Compound & Space group & Functional & Remark & Bulk modulus [GPa] \\
\hline
V4Fe5Al & P4/mmm & PET-OMat-S (machine-learned potential) & - & 193 \\
Na$_6$AsBi & P$\bar{6}$m2, no. 187 & PBEsol & - & 20 \\
KIrF$_6$ & R$\bar{3}$m, no. 166 & SevenNet-0 (machine-learned potential) & - & 17 \\
Mg2CdHgTe3Se & P1 & r2SCAN & - & 41 \\
InAl$_4$P$_3$Sb$_2$ & R3m, no. 160 & PET-OMAD-S (machine-learned potential) & - & 64 \\
LaTiNi2Ge2 & P-3m1 & PBEsol & - & 126 \\
CaCu$_2$Al & R3m, no. 160 & SevenNet-0 (machine-learned potential) & - & 56 \\
CuV2F12 & P-1 & PET-OMat-S+D3(BJ) (machine-learned potential) & - & 19 \\
V$_7$Si & I4/mmm, no. 139 & PBEsol & - & 199 \\
MnNi$_4$Si$_4$Ge$_2$ & C2, no. 5 & MACE-MPA-0 (machine-learned potential) & - & 130 \\
ordered Mo$_{0.25}$W$_{0.75}$ & Fm$\bar{3}$m, no. 225 & EAM (force field) & - & 292 \\
Y2ScIrGa3Sn2 & Amm2 & r2SCAN & - & 85 \\
Pd$_5$Se$_4$ & P2$_1$/c, no. 14 & r2SCAN & - & 110 \\
GaAl2In3P3Sb3 & Pmm2 & r2SCAN & - & 61 \\
Ba$_4$Ca$_4$ZnCd$_3$ & Cm, no. 8 & PET-OMAD-S (machine-learned potential) & - & 14 \\
Ru$_2$Ir$_3$Co$_2$ & C2/m, no. 12 & PET-OMat-S (machine-learned potential) & - & 255 \\
CoPt$_2$Ni$_3$ & P3m1, no. 156 & PET-OMat-S (machine-learned potential) & - & 212 \\
YAu3 & Pmmn & PET-OMat-S (machine-learned potential) & - & 101 \\
Sc6In2O & Fm-3m & MACE-MPA-0 (machine-learned potential) & - & 73 \\
Cs3BAs2 & C2/c & PET-OMat-S (machine-learned potential) & - & 12 \\
La₂Y₂LuP₅ & C2/m & MACE-MPA-0 (machine-learned potential) & - & 80 \\
BaSr2TaN3 & Amm2 & PET-MAD-S 1.6+D3(BJ) (machine-learned potential) & - & 72 \\
Li2Cu6ZrTiTe8 & F-43m & PET-MAD-S 1.6 (machine-learned potential) & - & 39 \\
ZrPtNi3Pd & R3m & PBEsol & - & 219 \\
V$_6$CrOs$_3$Ru$_2$ & Immm, no. 71 & r2SCAN & - & 288 \\
YNp$_3$Sb$_4$ & Pm$\bar{3}$m, no. 221 & PET-OMat-S (machine-learned potential) & - & 55 \\
TiMn$_4$Te$_4$ & I4/m, no. 87 & MACE-MPA-0 (machine-learned potential) & - & 42 \\
Zr$_3$Ti$_3$Sn$_2$Si & P$\bar{6}$2m, no. 189 & PBEsol & - & 125 \\
BaAu$_3$In$_3$ & Pmmn, no. 59 & PBEsol & - & 71 \\
VPt$_3$Zn$_2$ & P4/mmm, no. 123 & PBEsol & - & 218 \\
ordered Al$_{0.25}$In$_{0.75}$Se & Cm, no. 8 & r2SCAN+D3(BJ) & - & 27 \\
ordered InTe$_{0.5}$S$_{0.5}$ & Pmn2$_1$, no. 31 & r2SCAN & doubtful: it relaxed to a cell whose proportions differ from the given one's by over 8% & 21 \\